DFT results

Within r2SCAN-D4//ωB97X-D3(BJ), dissociative ionization of gaseous TiI4 into TiI3 + I⁺ + 2 e⁻ by electron impact (remark: not checked against measurements; includes a large, rough spin-orbit shift) is found to have a thermochemical threshold E$_{th}$(0 K) of 13.08 eV.

Within PBE0-D3(BJ)//ωB97X-D3(BJ), the gas-phase ion-pair formation e⁻ + BMe(OtBu) → B(OtBu)⁺ (as loosely held pieces) + CH3⁻ + e⁻ (remark: not checked against measurements) is found to have a thermochemical threshold E$_{th}$(0 K) of 10.67 eV.

the gas-phase dissociative ionization e⁻ + RhMeCl2 → RhCl2⁺ + CH3 + 2 e⁻ was studied in PBE0-D3(BJ)//ωB97X-D3(BJ) (remark: not checked against measurements; a ground state's spin is unsure), where its thermochemical threshold E$_{th}$(0 K) equals 11.94 eV.

the gas-phase dissociative ionization e⁻ + TeH(vinyl) → TeH⁺ + C2H3 + 2 e⁻ was studied in CCSD(T)//ωB97X-D3(BJ) (remark: not checked against measurements), where its thermochemical threshold E$_{th}$(0 K) equals 11.56 eV.

Within B2GP-PLYP-D3(BJ)//ωB97X-D3(BJ), the gas-phase dissociative electron attachment e⁻ + AlMeBr2 → AlBr2⁻ + CH3 (remark: not checked against measurements) is found to have a thermochemical threshold E$_{th}$(0 K) of 1.01 eV.

Within PBE0-D3(BJ)//ωB97X-D3(BJ), the gas-phase dissociative electron attachment e⁻ + AlMe2Cl → AlMe2⁻ + Cl (remark: not checked against measurements) is found to have a thermochemical threshold E$_{th}$(0 K) of 4.38 eV.

the gas-phase dissociative ionization e⁻ + Al(nPr)Cl2 → AlCl2 + nPr⁺ (rearranged) + 2 e⁻ was studied in CCSD(T)//ωB97X-D3(BJ) (remark: not checked against measurements), where its thermochemical threshold E$_{th}$(0 K) equals 10.68 eV.

the gas-phase dissociative ionization e⁻ + SbH2(OEt) → SbH(OEt)⁺ + H + 2 e⁻ was studied in ωB97M-V//ωB97X-D3(BJ) (remark: not checked against measurements), where its thermochemical threshold E$_{th}$(0 K) equals 10.35 eV.

the gas-phase ion-pair formation e⁻ + BMe2(OMe) → BMe(OMe)⁺ + CH3⁻ + e⁻ was studied in PBE0-D3(BJ)//ωB97X-D3(BJ) (remark: not checked against measurements), where its thermochemical threshold E$_{th}$(0 K) equals 10.11 eV.

Within r2SCAN-D4//ωB97X-D3(BJ), the reaction ZrI$_{3}$(g) + e⁻ → ZrI$_{2}$⁺(g) + I(g) + 2e⁻ (remark: not checked against measurements; includes a large, rough spin-orbit shift) is found to have a thermochemical threshold E$_{th}$(0 K) of 10.70 eV.

Within ωB97M-V//ωB97X-D3(BJ), the electron-attachment-induced cleavage of vapor-phase ZrClBr$_{2}$ into neutral ZrBr$_{2}$ and the atomic chlorine anion (remark: not checked against measurements) is found to have a thermochemical threshold E$_{th}$(0 K) of 1.65 eV.

Within PBE0-D3(BJ)//ωB97X-D3(BJ), the gas-phase dissociative ionization e⁻ + tBuI → tBu + I⁺ + 2 e⁻ (parent molecule: tert-butyl iodide) is found to have a thermochemical threshold E$_{th}$(0 K) of 12.56 eV.

Within r2SCAN-D4//ωB97X-D3(BJ), the gas-phase dissociative electron attachment e⁻ + GaMe3(NMe3) → GaMe2(NMe3) + CH3⁻ (remark: not checked against measurements) is found to have a thermochemical threshold E$_{th}$(0 K) of 3.20 eV.

Within ωB97M-V//ωB97X-D3(BJ), the gas-phase ion-pair formation e⁻ + SiFClBrI → SiFClBr⁺ + I⁻ + e⁻ (remark: not checked against measurements) is found to have a thermochemical threshold E$_{th}$(0 K) of 8.14 eV.

Within CCSD(T)//ωB97X-D3(BJ), the gas-phase dissociative ionization e⁻ + EtOH → CH2OH⁺ + CH3 + 2 e⁻ (parent molecule: ethanol) is found to have a thermochemical threshold E$_{th}$(0 K) of 11.18 eV.

the ionizing electron–MnBr(CO) collision in the gas phase that yields the MnBr cation, a neutral CO fragment and 2 free electrons was studied in PBE0-D3(BJ)//ωB97X-D3(BJ) (remark: not checked against measurements), where its thermochemical threshold E$_{th}$(0 K) equals 8.49 eV.

the electron-induced dipolar dissociation of gaseous AlFCl2 into F⁻ and AlCl2⁺ was studied in CCSD(T)//ωB97X-D3(BJ) (remark: not checked against measurements), where its thermochemical threshold E$_{th}$(0 K) equals 11.14 eV.

Within ωB97M-V//ωB97X-D3(BJ), the gas-phase dissociative ionization e⁻ + Hf(NMe2)3(NEtMe) → Hf(NMe2)2(NEtMe)⁺ + NMe2 + 2 e⁻ (remark: not checked against measurements) is found to have a thermochemical threshold E$_{th}$(0 K) of 9.38 eV.

F⁻ formation from gaseous SiFCl$_{2}$ by electron-induced ion-pair dissociation, leaving SiCl$_{2}$⁺ was studied in B2GP-PLYP-D3(BJ)//ωB97X-D3(BJ) (remark: not checked against measurements), where its thermochemical threshold E$_{th}$(0 K) equals 10.79 eV.

electron-impact ion-pair formation from gas-phase CH$_{2}$CN giving N⁺ and CH$_{2}$C⁻ (parent molecule: cyanomethyl radical) was studied in ωB97M-V//ωB97X-D3(BJ) (remark: not checked against measurements), where its thermochemical threshold E$_{th}$(0 K) equals 20.48 eV.

the gas-phase dissociative ionization e⁻ + SnBr2 → SnBr⁺ + Br + 2 e⁻ was studied in B2GP-PLYP-D3(BJ)//ωB97X-D3(BJ) (remark: not checked against measurements), where its thermochemical threshold E$_{th}$(0 K) equals 10.41 eV.

Within r2SCAN-D4//ωB97X-D3(BJ), the gas-phase dissociative electron attachment e⁻ + tBuBr → CH3CBrCH3⁻ + CH3 (parent molecule: tert-butyl bromide) (remark: not checked against measurements) is found to have a thermochemical threshold E$_{th}$(0 K) of 2.77 eV.

the gas-phase dissociative ionization e⁻ + Mo(OH)3 → Mo(OH)2⁺ + OH + 2 e⁻ was studied in CCSD(T)//ωB97X-D3(BJ) (remark: not checked against measurements), where its thermochemical threshold E$_{th}$(0 K) equals 11.47 eV.

Within ωB97M-V//ωB97X-D3(BJ), dissociative electron capture by gaseous SOF$_{2}$ to give SOF⁻ and atomic fluorine (remark: not checked against measurements) is found to have a thermochemical threshold E$_{th}$(0 K) of 2.68 eV.

the gas-phase dissociative ionization e⁻ + CHCl2Br → CHClBr⁺ + Cl + 2 e⁻ was studied in B2GP-PLYP-D3(BJ)//ωB97X-D3(BJ) (remark: this method's mean absolute error is over its lab check's limit), where its thermochemical threshold E$_{th}$(0 K) equals 11.21 eV.

Within PBE0-D3(BJ)//ωB97X-D3(BJ), the gas-phase ion-pair formation e⁻ + W(O)Me → WMe⁺ + O⁻ + e⁻ (remark: not checked against measurements) is found to have a thermochemical threshold E$_{th}$(0 K) of 13.10 eV.

Within PBE0-D3(BJ)//ωB97X-D3(BJ), dissociative ionization of gaseous V(OH) by electron impact yielding V⁺ + OH + 2 e⁻ (remark: not checked against measurements) is found to have a thermochemical threshold E$_{th}$(0 K) of 11.08 eV.

the gas-phase dissociative electron attachment e⁻ + SnH3(OiPr) → SnH3 + OiPr⁻ was studied in r2SCAN-D4//ωB97X-D3(BJ) (remark: not checked against measurements), where its thermochemical threshold E$_{th}$(0 K) equals 1.43 eV.

Within PBE0-D3(BJ)//ωB97X-D3(BJ), the gas-phase dissociative electron attachment e⁻ + HCOF → HCO⁻ + F (remark: not checked against measurements) is found to have a thermochemical threshold E$_{th}$(0 K) of 4.88 eV.

the reaction AlCl3(py)(g) + e⁻ → AlCl2(py)(g) + Cl⁻(g) (py: pyridine) was studied in B2GP-PLYP-D3(BJ)//ωB97X-D3(BJ) (remark: not checked against measurements), where its thermochemical threshold E$_{th}$(0 K) equals 1.82 eV.

Within CCSD(T)//ωB97X-D3(BJ), the gas-phase dissociative ionization e⁻ + IrO(OH)2 → Ir(OH)2⁺ + O + 2 e⁻ (remark: not checked against measurements; includes a large, rough spin-orbit shift) is found to have a thermochemical threshold E$_{th}$(0 K) of 13.26 eV.

Within PBE0-D3(BJ)//ωB97X-D3(BJ), the gas-phase ion-pair process e⁻ + SiF(NH$_{2}$)$_{2}$ → SiF(NH$_{2}$)⁺ + NH$_{2}$⁻ + e⁻ (remark: not checked against measurements) is found to have a thermochemical threshold E$_{th}$(0 K) of 11.22 eV.